Simulation summary

Compound & Space group & Functional & Elastic tensor component C$_{46}$ [GPa] \\
\hline
monoclinic Sc$_2$Co$_2$Zn & C2/c & r2SCAN & 4.3 \\